Calculated properties

tetragonal Al2SSe2 (I41md, #109), chlorine-on-sulfur substitution, 1 of 6 replaced by r²SCAN+rVV10 (remark: doubtful) => net μ_spin per cell 0.333 μB, largest local spin magnetic moment μ_spin 0.052 μB
hexagonal LaCo (P63/mmc, #194), neutral antisite cobalt on the lanthanum sublattice, supercell of 32 atoms by SOGGA (remark: doubtful: the cell, or its vacuum, may be too small for this result) => net μ_spin per cell 8.525 μB
monoclinic ordered Ga0.5Al0.5P (C2, #5), neutral antisite phosphorus on the gallium sublattice (site 1 of 4), supercell of 32 atoms by mBEEF (remark: doubtful) => net μ_spin per cell 0.222 μB, largest local spin magnetic moment μ_spin 0.028 μB
rhombohedral ordered Hg0.75Zn0.25Se0.25Te0.75 (R3m, #160), antimony-on-tellurium substitution (next to 4 Hg), 1 of 12 replaced by r²SCAN (remark: doubtful: the moment doesn't fit the electron count, so bands are partly filled on this k-mesh) => net μ_spin per cell 0.641 μB, largest local spin magnetic moment μ_spin 0.098 μB